Computed values

1. hydroxylated MgO(111), with 13.1 bridging OH per nm², reaction O-H* + ZnEt2 → O-ZnEt* + C2H6 (first ligand exchange), lateral cell size 0.91 nm²: r2SCAN+rVV10 zero-point vibrational energy (ZPVE) correction to the barrier from the adsorbed state -0.13 eV, zero-point vibrational energy (ZPVE) correction to the transition state energy with respect to the isolated reactants -0.12 eV, ZPE correction to the pre-reaction adsorption energy 0.01 eV, reaction zero-point energy change ΔZPE (infinitely separated reactants to infinitely separated products) 0.01 eV
2. the reaction Rh(EtCp)(cod)* → Rh(cyclo[CH2CH2CHCHCH2CHCHCH])(EtCp)* + H* on Rh(111) precovered with 7.6 O per nm², 1.57 nm² cell, cod: 1,5-cyclooctadiene: rev-vdW-DF2 (remark: the layer has a lower arrangement that the search missed; the layer rearranges into a higher form than its reference, and a lower one may exist; the search may have missed a lower arrangement of the layer) C-H bond length in the transition state (breaking bond) 1.55 Å, modulus of the imaginary harmonic frequency of the transition structure on a rigid slab 841 cm⁻¹, net atomic Bader charges summed over the adsorbate in the transition state 0.50 e, ZPE correction to E_a,fwd -0.22 eV
3. α-quartz SiO2(0001) (9.7 geminal silanols per nm²) with 6.3 OH per nm² replaced by Cl, one impact of a neutral 25 eV Ar atom, along the surface normal, aiming point 0.1 Å from the uppermost Si atom, trajectory missing Cl 2.7 Å above the top by 1.97 Å and H 1.7 Å above the top by 1.32 Å, 0 K slab, depth d > 0 below the host's highest atom, d < 0 above it: r2SCAN molecular dynamics (remark: the total energy wasn't well conserved; one trajectory, not a mean) kinetic energy of the impinging particle at a simulation time of 37.8 fs 21.19 eV, kinetic energy of the impinging particle at a simulation time of 44.2 fs 16.90 eV, kinetic energy of the impinging particle at a simulation time of 51.1 fs 6.22 eV, kinetic energy of the impinging particle at a simulation time of 89.9 fs 0.37 eV, kinetic energy of the impinging particle at a simulation time of 211.4 fs 0.18 eV, kinetic energy of the impinging particle at a simulation time of 290.9 fs 0.72 eV
4. reaction SiH2Cl2* → SiHCl2* + H* on Si-terminated PtSi(011) (axes b < a < c) precovered with 3.8 CH2CHCH2 per nm², lateral cell area: 1.58 nm²: rev-vdW-DF2 Si-H bond length in the transition state (breaking bond) 1.63 Å, modulus of the imaginary harmonic frequency of the transition structure on a rigid slab 92 cm⁻¹, net atomic Bader charges summed over the adsorbate in the transition state -0.02 e, ZPE correction to E_a,fwd -0.04 eV
5. TaC (space group Fm-3m), K migration by the vacancy mechanism, on Ta's site, paired with a vacancy of Ta, rich limits set by the pure elements or spontaneous vacancies, ignoring other compounds: PBEsol on r2SCAN geometries (remark: the same calculation in r2SCAN missed its lab check; diffusion in real samples may be far faster) activation energy of diffusion with equilibrium vacancies, Ta-rich 8.91 eV, activation energy of diffusion with equilibrium vacancies, C-rich 8.48 eV
6. CH3NH2 adsorbed on the (10-11) facet of Ni2Al3 with Al as the terminating layer: RPBE//rev-vdW-DF2 (remark: the same calculation in rev-vdW-DF2 missed its lab check on binding energies) adsorption free energy in the harmonic approximation at 200 °C and 10 Pa 0.44 eV, adsorption free energy in the harmonic approximation at 300 °C and 10 Pa 0.68 eV, adsorption free energy in the harmonic approximation at 400 °C and 10 Pa 0.92 eV
7. wurtzite GaN (space group P63mc), Fe on Ga's site next to Ge on Ga's site, charge 0, spin 2, about C1 symmetry, nucleus: Fe with 4 N at 2.02 to 2.10 Å, part of the defect and with the most spin: r2SCAN on HSE06 geometries Voronoi spin population of the atom 3.549 electrons
8. rutile SnO2, Cu-for-Sn substitution, q = -1, 2 unpaired spins: HSE06 hybrid DFT minimum principal value of the onsite force-constant tensor Φ_ii of the copper atom 13.7 eV/Å², on-site IFC of Cu (intermediate axis) 13.9 eV/Å², on-site spring constant k_max of copper in the direction of greatest stiffness 19.9 eV/Å²
9. monoclinic ZrO2 (space group P21/c, #14), Ga-for-Zr substitution paired with a Nb-for-Zr substitution, charge 0, atom: Ga with 6 O at 1.92 to 2.21 Å, part of the defect: r2SCAN ΔSCF (remark: such values missed their lab check, which had only other elements) Ga 2p core-level shift with respect to Ga_Zr in the -1 charge state 0.13 eV, initial-state contribution to the Ga 2p core-level shift relative to substitutional Ga on the Zr site in charge state -1 0.13 eV, Ga 2p XPS shift due to final-state effects (referenced to gallium substituting for zirconium in the -1 charge state) 0.00 eV
10. C (space group Fd-3m), Pt on C's site, charge -1, spin 3/2, about Td symmetry, nucleus: C with 4 C at 1.54 Å, 4.62 Å from the atom with the most spin, mean of 4 alike: HSE06 hybrid DFT ¹³C hyperfine tensor eigenvalue with the smallest absolute value 2.12 MHz, middle principal component of the carbon-13 HFC tensor (ordered by magnitude) 2.12 MHz, A(¹³C) principal value (largest in magnitude) 2.50 MHz, part of the ¹³C hyperfine constant a_iso due to core-electron spin polarization 0.01 MHz
11. amorphous Ga2O3, Ga atom (bonded to 5 O; to 6 O without the defect; 1.75 Å from the defect) at an O vacancy (charge 0; the missing O was bonded to 3 Ga; nearest metals Ga at 1.6 Å, Ga at 1.7 Å, Ga at 1.8 Å, Ga at 3.2 Å and Ga at 3.4 Å): r2SCAN meta-GGA (remark: such values missed their lab check; a learned potential made the glass) gallium-71 quadrupolar coupling C_Q -10.0 MHz, electric-field-gradient (EFG) asymmetry η 0.79
12. gas-phase reaction RhCp(CO)(OH2) → RhCp(OH2) + CO: a collision-limit estimate on PBE0-D3(BJ) (remark: not checked against measurements) common logarithm of an upper bound on the high-pressure-limit rate constant in s⁻¹ at 300 °C -0.5
13. In-Zn-O in the amorphous phase (In:Zn at. ratio 1:3), Zn atom (bonded to 4 O; 2.44 Å from the defect) (the higher in coupling of 2 such) at an O vacancy holding two H (charge +2; as one H on metal and a hydroxyl; the missing O was bonded to 3 In and 1 Zn; nearest metals Zn at 1.7 Å, In at 2.0 Å, In at 2.6 Å, In at 3.0 Å and In at 3.6 Å): HSE06 on r2SCAN geometries (remark: such values missed their lab check; a learned potential made the glass) ⁶⁷Zn quadrupole coupling constant (C_Q) 25.3 MHz
14. N,H-codoped polar orthorhombic ZrO2 (Pca2_1) with N on 3.12% and H on 3.12% of the anion sites, unclamped Zr32O60N2H2 supercell, homogeneous polarization inversion that interconverts the polar and nonpolar layers: DFT (PBEsol) (remark: not checked against measurements) polarization switching barrier 51.4 meV per formula unit, E_reversed − E_initial (dopants fixed in place) 37.2 meV per formula unit, spontaneous polarization P_s (half the switched charge along c) 52.2 μC cm⁻²
15. surface-hydroxylated bixbyite-structured In2O3(111) bearing 3.4 bridge-bonded OH per nm², surface In atom (bonded to 5 O, and to O of the adsorbate; 1.2 Å below the adsorbate-free surface's top heavy atom; In-O 2.10 to 2.34 Å, In-adsorbate O 2.33 Å) beside intact adsorbed HCOOH, coverage = 0.56/nm2: r2SCAN ΔSCF on r2SCAN+rVV10 geometries (remark: at best metastable, as a reacted form is lower) E_B(In 3d5/2) − E_B(substrate In 3d5/2) 0.15 eV, initial-state In 3d5/2 chemical shift referenced to the substrate signal 0.00 eV, ΔBE_final(In 3d5/2) vs. substrate peak 0.15 eV
16. monoclinic HfO2 (space group P21/c, #14), Sr-for-Hf substitution paired with a Ta-for-Hf substitution, charge -2, spin 1/2, about C1 symmetry, nucleus: Ta with 7 O at 1.94 to 2.29 Å, part of the defect and with the most spin: HSE06 hybrid DFT (remark: transition-metal guests' couplings missed their lab check; much of the isotropic part may be the PAW potential's error; the PAW potential made test molecules' isotropic parts too large; the orbital term is left out, and may be large; the isotropic part lacks core polarization; in a test radical the isotropic part was over 25% off the all-electron value) ¹⁸¹Ta principal hyperfine constant of smallest magnitude -362 MHz, intermediate-magnitude principal value of the ¹⁸¹Ta hyperfine coupling tensor -412 MHz, ¹⁸¹Ta hyperfine tensor principal value of largest magnitude -601 MHz
17. bare W(110) slab, surface W atom (bonded to H and 10 W; level with the adsorbate-free surface's top heavy atom; one of 2 alike) beside intact adsorbed Sn(NMe2)4, coverage = 0.88/nm2: r2SCAN on r2SCAN+rVV10 geometries (remark: at best metastable, as a reacted form is lower) Q_Bader of W (ground state) 0.04 e, atoms-in-molecules (AIM) charge on W with the core vacancy present and its charge counted -0.53 e
18. reaction Si2H6* + Br* → SiH3SiH2* + HBr* on Mo/Si-terminated tetragonal MoSi2(110): rev-vdW-DF2 Si-H bond length in the transition state (breaking bond) 2.33 Å, d_TS(H-Br), forming bond 1.50 Å, modulus of the imaginary harmonic frequency of the transition structure on a rigid slab 161 cm⁻¹, net atomic Bader charges summed over the adsorbate in the transition state -0.52 e, ZPE correction to E_a,fwd -0.08 eV
19. an O vacancy holding two H in amorphous In-Ga oxide (In:Ga = 1:1), mean over sites: HSE06 + transition-state theory with r2SCAN prefactors (remark: a learned potential made the glass; not checked against measurements) log10 of the lowest-barrier reaction rate (per second) from two H on metals to one H on metal and a hydroxyl at 100 °C in charge state 0 -3.2, log10 of the lowest-barrier reaction rate (per second) from two H on metals to one H on metal and a hydroxyl at 250 °C in charge state 0 1.4
20. parallel MgCl2-on-PtS2 heterobilayer sliding from the AbC AbC to the AbC BcA configuration, stacking sequence read from the bottom up, capital letters denote anions, lattice-matched by strain: optB86b-vdW (remark: not checked against measurements) lattice constant 3.570 Å, change in electrostatic potential difference across the slab (vacuum above minus vacuum below) -78.0 mV, switchable vertical polarization in 2D (half the absolute difference in areal dipole density between the two states) 0.345 pC/m, maximum restoring shear stress for interlayer sliding away from AbC AbC stacking 300 MPa
21. a single Mn adatom at a B step (with a triangular microfacet) of Ru(0001): transition-state theory on RPBE with PBEsol's prefactor (remark: the same calculation in r2SCAN+rVV10 missed its lab check on barriers) intralayer hop rate per path on the terrace, 25 °C 5.2e+09 s⁻¹, intralayer hop rate per path on the terrace, 100 °C 1.8e+10 s⁻¹, intralayer hop rate per path on the terrace, 250 °C 7.4e+10 s⁻¹
22. CO2 on Si-terminated tetragonal WSi2(112) with 9.6 CO nm⁻² preadsorbed, lateral cell area: 1.24 nm²: optB88-vdW//rev-vdW-DF2 (remark: the same calculation in rev-vdW-DF2 missed its lab check on clean surfaces; the surface itself rearranges; the layer rearranges into a lower form than its reference; an adsorbed state may be short-lived; the layer has a lower arrangement that the search missed; the search may have missed a lower arrangement of the layer; may include a further rebuilding of the surface; the layer is metastable) adsorbate binding energy (negative = attractive) 0.57 eV
23. single Sb atom adsorbed on Au(100): transition-state theory on RPBE with r2SCAN+rVV10's prefactor (remark: the same calculation in r2SCAN+rVV10 missed its lab check on barriers) hop frequency per pathway in the easiest direction at 25 °C 0.0084 s⁻¹, hop frequency per pathway in the easiest direction at 100 °C 6.7 s⁻¹, hop frequency per pathway in the easiest direction at 250 °C 13000 s⁻¹, hop frequency per pathway in the easiest direction at 400 °C 910000 s⁻¹
24. Si0.5Ge0.5(100) with Si–Ge heterodimers capped by OH at Si and H at Ge, on alternate sides of the row, etch step (*GeH)(*Si)2Si(OH) + HBr(g) → (*Si)2SiBr(OH) + *GeH2 (HBr breaking the Si-Ge dimer bond), one Si whose initial neighbour distances are O 1.66, Si 2.35, Si 2.37, Ge 2.47 Å, in a 1.22 nm² cell: RPBE//r2SCAN+rVV10 (remark: not checked against measurements; one random arrangement of the alloy) reaction energy relative to the separated reactants -0.31 eV